{"formula": "triclinic TeO₂ (tellurium dioxide)", "sg": "P1̄", "case": "mobile holes (h⁺)", "xc": "HSE06 with spin–orbit coupling", "Seebeck coefficient at 900 K (doping 1e+18 per cm³) [μV/K]": 787, "Seebeck coefficient at 900 K (doping 1e+19 per cm³) [μV/K]": 588, "Seebeck coefficient at 900 K (doping 1e+20 per cm³) [μV/K]": 390, "Seebeck coefficient at 900 K (doping 1e+21 per cm³) [μV/K]": 186}
{"formula": "Sb2S3", "sg": "C2/m", "case": "electrons", "xc": "HSE06 with spin–orbit coupling", "Seebeck coefficient at 900 K (doping 1e+18 per cm³) [μV/K]": -584, "Seebeck coefficient at 900 K (doping 1e+19 per cm³) [μV/K]": -388, "Seebeck coefficient at 900 K (doping 1e+20 per cm³) [μV/K]": -206, "Seebeck coefficient at 900 K (doping 1e+21 per cm³) [μV/K]": -63}
{"formula": "hexagonal Y-Mg-Tl compound YMgTl", "sg": "P6̄2m", "case": "electrons in the conduction band", "xc": "HSE06 with spin–orbit coupling", "Seebeck coefficient at 900 K (doping 1e+18 per cm³) [μV/K]": -31, "Seebeck coefficient at 900 K (doping 1e+19 per cm³) [μV/K]": -32, "Seebeck coefficient at 900 K (doping 1e+20 per cm³) [μV/K]": -41, "Seebeck coefficient at 900 K (doping 1e+21 per cm³) [μV/K]": -67}
{"formula": "rhombohedral BaMg(SeO₄)₂", "sg": "R3̄", "case": "electrons in the conduction band", "xc": "r2SCAN with spin–orbit coupling", "Seebeck coefficient at 900 K (doping 1e+18 per cm³) [μV/K]": -563, "Seebeck coefficient at 900 K (doping 1e+19 per cm³) [μV/K]": -366, "Seebeck coefficient at 900 K (doping 1e+20 per cm³) [μV/K]": -180}